Simulation summary

Crystal	System	Functional	r2SCAN-BTE phonon thermal conductivity at 300 K, maximised over all directions [W/mK]	Isotopically pure average lattice thermal conductivity at 300 K (r2SCAN, BTE) [W/mK]	Proportion of heat-carrying phonon scattering due to four-phonon interactions in an r2SCAN BTE calculation at 300 K [%]	Λ at κ_cum/κL = 0.5 (r2SCAN phonon BTE, 300 K) [nm]	Lattice contribution to the thermal conductivity along a at 300 K (Boltzmann transport, r2SCAN functional) [W/mK]	Component of the lattice thermal conductivity tensor along b at 300 K (DFT-r2SCAN, BTE) [W/mK]
rhombohedral Lu₆MoO₁₂	temperature: 300	r2SCAN meta-GGA	3.63	3.06	19.6	33.2	2.77	2.77